Compound & Space group & Method & Result & measured \\
\hline
B31 rhodium monosilicide & - & r²SCAN & ρ$_{calc}$ 7.96 g/cm^3; energy relative to the most stable decomposition products -49 meV/atom; cohesion energy 5.90 eV/atom; density of states at the Fermi energy 0.27 per eV per atom & density = 8.071 g/cm³ (MnP type, X-ray density) \\
Hg$_{2}$Tl$_{6}$Sb & P$\bar{6}$2m & r²SCAN & net spin moment 0.00 Bohr magnetons per atom & - \\